When BaHAt (space group #129) is calculated with PBEsol0, the calculated VBM–CBM gap is 4.10 eV.
We ran r2SCAN+SOC on TiNbMoCu (space group #216) (+1% biaxial strain in (001), no Poisson relaxation) and found that its calculated VBM–CBM gap is 0.00 eV.